Computed values

Within r²SCAN+rVV10, a Cl atom (bonded to W, and to 2 Ru of the surface; one of 2 alike) of intact adsorbed WCl5 on Ru(0001) (clean surface) (areal coverage of 0.99 per square nanometer) (remark: at best metastable, as a reacted form is lower) is found to have a Cl-W bond distance of 2.56 angstrom, a closest Cl–Ru contact distance to the surface of 2.48 angstrom, a maximum Cl–Ru bond distance to the substrate of 2.59 angstrom and a height h above the top non-H atom of the adsorbate-free slab of 2.1 angstrom.